DFT results

r2SCAN+rVV10 on rev-vdW-DF2 geometries predicts that an ordered monolayer of the thiol C2H6S (R-SH → RS* + ½ H2, R = ethyl) on adsorbate-free Co(0001) surface (4.76 molecules per square nanometre, with 1 in the computational cell) (remark: not checked against measurements) has a grafting energy per molecule from the vapour onto the ungrafted surface (favourable when negative) of -1.81 eV and a WF of the uncoated surface of 5.11 eV.
scalar-relativistic CCSD(T) predicts that the Te–Xe pair (neutral atoms, isolated) (lowest state found, referenced to the free atoms) (remark: not checked against measurements) has a pair potential V(r) at r = 3.75 Å of 0.020 eV.
RPBE on r2SCAN geometries gives a Ru dopant on a N site in dititanium nitride (Ti2N) (space group #136) (Δμi ≤ 0 and vacancy E_f ≥ 0 as the only bounds on the rich limits, no limits from other compounds) (remark: not checked against measurements) a solution energy of Ru under Ti-rich conditions, relative to bulk Ru of 2.84 eV and a solution energy of Ru under N-rich conditions, relative to bulk Ru of 6.39 eV.
scalar-relativistic r2SCAN gives an isolated pair of neutral Si and Cr atoms (lowest electronic state found, positive if the Cr end is positive) a net electric dipole at a pair distance of 0.45 Å of 5.36 D, a net electric dipole at a pair distance of 0.5 Å of 4.26 D, a net electric dipole at a pair distance of 0.6 Å of 2.32 D, a net electric dipole at a pair distance of 0.7 Å of 1.52 D, a net electric dipole at a pair distance of 0.8 Å of 1.44 D and a net electric dipole at a pair distance of 0.9 Å of 2.14 D.
PBEsol predicts that H solute at the Ir Σ5(210)[001] STGB (fcc) (boundary loaded with 1.21 solute atoms per nm²) (remark: the same calculation in r2SCAN missed its lab check) has a ΔE_seg of the lowest-energy segregation site vs. the most stable bulk Ir site (negative = favourable) of -0.88 eV.
r2SCAN gives an interstitial K atom in hydrogenated amorphous silicon containing 10 at.% hydrogen (net charge +1, mean of the cells) (remark: not checked against measurements; a learned potential made the glass; charge or spin leaves the guest in some cells; a saddle is unconfirmed; a lower path may be missing) an Em for migration 10 Å away from the lowest-energy site of 3.55 eV.
DD-r2SCAN predicts that a Cu dopant on a Ga site in alpha-gallium nitride (net spin moment: 3 μB for charge +1, 2 μB for charge 0) (remark: such values missed their lab check) has an emission FWHM at 0 K for electron capture in charge state +1 of 0.35 eV.
RPBE on r2SCAN geometries predicts that one impact of a neutral 5 eV Cl atom on adsorbate-free W(110) (incidence: normal, aim offset: 0.1 Å from the highest W, impact parameters: 0.10 Å (W, top) and 1.48 Å (W, 2.1 Å below top), slab: 0 K, frame: max. force on projectile) (remark: not checked against measurements; one trajectory, not a mean) has a P.E. w.r.t. the resting slab and a non-interacting projectile of 5.04 eV.